[r²SCAN+rVV10] I1 Sc1 Se1 (Pmmn): ρ = 4.51 g/cc, formation energy ΔEcp relative to the most competing phases = -3 meV/atom, E_coh = 4.53 eV atom⁻¹
[r²SCAN+rVV10] CuTiS2 (P63mc): ρ = 4.49 g/cc, formation energy ΔEcp relative to the most competing phases = 78 meV/atom, E_coh = 4.93 eV atom⁻¹, electronic density of states at the Fermi level N(EF) = 0.53 per eV per atom
[r2SCAN meta-GGA] HfRe2Si (Fm-3m): ρ = 15.85 g/cc, formation energy ΔEcp relative to the most competing phases = 509 meV/atom, E_coh = 6.65 eV atom⁻¹, electronic density of states at the Fermi level N(EF) = 0.87 per eV per atom
[r²SCAN+rVV10] I1 Rh1 Ru1 Y2 (P6_3mc): ρ = 6.55 g/cc, E_coh = 5.28 eV atom⁻¹, electronic density of states at the Fermi level N(EF) = 0.648 per eV per atom
[r²SCAN+rVV10] P1 Ti3 (I-4): ρ = 4.75 g/cc, formation energy ΔEcp relative to the most competing phases = 15 meV/atom, E_coh = 5.49 eV atom⁻¹, electronic density of states at the Fermi level N(EF) = 0.62 per eV per atom [experiment: P1 Ti3 (P42/n): density 4.64 g/cm³ (X-ray)]
[rev-vdW-DF2] C1 Li1 N1 O1 (R3m): ρ = 1.88 g/cc, formation energy ΔEcp relative to the most competing phases = 107 meV/atom
[r2SCAN meta-GGA] Al1 Ge1 Li3 (R3m): ρ = 2.58 g/cc, formation energy ΔEcp relative to the most competing phases = 101 meV/atom, E_coh = 2.69 eV atom⁻¹, electronic density of states at the Fermi level N(EF) = 0.20 per eV per atom
[r2SCAN meta-GGA] Cl6 Cu1 Ge1 Ho1 (R3): ρ = 3.60 g/cc, formation energy ΔEcp relative to the most competing phases = 77 meV/atom
[r²SCAN+rVV10] Hg1 Mg1 Na2 P1 (P4/nmm): ρ = 4.18 g/cc, formation energy ΔEcp relative to the most competing phases = 92 meV/atom, E_coh = 2.14 eV atom⁻¹, electronic density of states at the Fermi level N(EF) = 0.17 per eV per atom
[r2SCAN meta-GGA] Os1 Si4 V3 (R3): ρ = 7.25 g/cc, formation energy ΔEcp relative to the most competing phases = 92 meV/atom, E_coh = 5.57 eV atom⁻¹, electronic density of states at the Fermi level N(EF) = 0.46 per eV per atom
[r²SCAN+rVV10] Ag1 Cu1 Se1 (P4/nmm): ρ = 8.04 g/cc, formation energy ΔEcp relative to the most competing phases = 47 meV/atom, E_coh = 3.43 eV atom⁻¹, electronic density of states at the Fermi level N(EF) = 0.07 per eV per atom [experiment: density 7.91 g/cm³ (tetragonal)]
[r²SCAN+rVV10] Ba3 Bi1 In9 Te2 (I4/mmm): ρ = 6.50 g/cc, formation energy ΔEcp relative to the most competing phases = 54 meV/atom, E_coh = 3.22 eV atom⁻¹, electronic density of states at the Fermi level N(EF) = 0.28 per eV per atom
[r²SCAN+rVV10] Br3 Na1 Se3 Zr2 (P31m): ρ = 4.47 g/cc, formation energy ΔEcp relative to the most competing phases = 83 meV/atom, E_coh = 4.40 eV atom⁻¹
[r²SCAN+rVV10] Ag1 As1 Sr1 (P6_3/mmc): ρ = 6.12 g/cc, formation energy ΔEcp relative to the most competing phases = -58 meV/atom, E_coh = 3.65 eV atom⁻¹
[r2SCAN meta-GGA] O3 Pb1 Te1 (R3m): ρ = 6.41 g/cc, E_coh = 3.87 eV atom⁻¹ [experiment: O3 Pb1 Te1 (tetragonal): density 7.59 g/cm³ (calculated from X-ray cell)]
[r2SCAN meta-GGA] N2 Sn1 Zr1 (R-3m): ρ = 6.94 g/cc, E_coh = 5.29 eV atom⁻¹
[r2SCAN meta-GGA] Ti2O3(OH)2·2H2O (Pmn2_1): ρ = 2.66 g/cc, formation energy ΔEcp relative to the most competing phases = 38 meV/atom, E_coh = 4.80 eV atom⁻¹
[r2SCAN meta-GGA] Ir1 Re1 Ti2 (Fm-3m): ρ = 13.30 g/cc, formation energy ΔEcp relative to the most competing phases = -98 meV/atom, E_coh = 6.85 eV atom⁻¹, electronic density of states at the Fermi level N(EF) = 0.18 per eV per atom
[r²SCAN+rVV10] I1 Pb1 Te1 Tl1 (Ama2): ρ = 7.65 g/cc, E_coh = 2.93 eV atom⁻¹
[r2SCAN meta-GGA] InTi4N3 (R-3m): ρ = 6.11 g/cc, formation energy ΔEcp relative to the most competing phases = 25 meV/atom, E_coh = 6.00 eV atom⁻¹, electronic density of states at the Fermi level N(EF) = 0.37 per eV per atom
[r²SCAN+rVV10] P2 Sr1 Zn2 (P-3m1): ρ = 4.60 g/cc, formation energy ΔEcp relative to the most competing phases = -99 meV/atom, E_coh = 3.32 eV atom⁻¹
[r²SCAN+rVV10] Cs2 Hg1 O12 P4 (I-4): ρ = 4.34 g/cc, formation energy ΔEcp relative to the most competing phases = 45 meV/atom, E_coh = 4.85 eV atom⁻¹
[r²SCAN+rVV10] Al2 Lu1 (P6/mmm): ρ = 6.57 g/cc, formation energy ΔEcp relative to the most competing phases = 42 meV/atom, E_coh = 4.53 eV atom⁻¹, electronic density of states at the Fermi level N(EF) = 0.32 per eV per atom [experiment: Al2 Lu1 (Fd-3m): density 6.552 g/cm³ (X-ray density)]
[r2SCAN meta-GGA] LaNiAs (P-6m2): ρ = 7.33 g/cc, formation energy ΔEcp relative to the most competing phases = 62 meV/atom, E_coh = 4.98 eV atom⁻¹, electronic density of states at the Fermi level N(EF) = 0.44 per eV per atom
[r²SCAN+rVV10] Li1 Na1 Te1 (F-43m): ρ = 3.16 g/cc, formation energy ΔEcp relative to the most competing phases = 70 meV/atom, E_coh = 2.85 eV atom⁻¹
[r²SCAN+rVV10] Al3 Rb1 Te5 (Cm): ρ = 4.21 g/cc, E_coh = 3.42 eV atom⁻¹
[r2SCAN meta-GGA] Ba1 Ge4 La1 Pt4 (Pm): ρ = 11.05 g/cc, E_coh = 5.34 eV atom⁻¹, electronic density of states at the Fermi level N(EF) = 0.48 per eV per atom
[r2SCAN meta-GGA] TaWSe2S2 (P-6m2): ρ = 7.71 g/cc, E_coh = 5.39 eV atom⁻¹, electronic density of states at the Fermi level N(EF) = 0.448 per eV per atom
[r2SCAN meta-GGA] BaRh2Ge2 (I4/mmm): ρ = 7.58 g/cc, E_coh = 4.96 eV atom⁻¹, electronic density of states at the Fermi level N(EF) = 0.22 per eV per atom
[r²SCAN+rVV10] RbFeSe2 (I-4m2): ρ = 4.65 g/cc, E_coh = 3.64 eV atom⁻¹
[r2SCAN meta-GGA] Hg3Ge3Si5O17 (P1): ρ = 4.47 g/cc, formation energy ΔEcp relative to the most competing phases = 34 meV/atom, E_coh = 5.23 eV atom⁻¹
[r2SCAN meta-GGA] Au2 Ga1 Mg1 (Fm-3m): ρ = 11.92 g/cc, formation energy ΔEcp relative to the most competing phases = 74 meV/atom, E_coh = 3.21 eV atom⁻¹, electronic density of states at the Fermi level N(EF) = 0.26 per eV per atom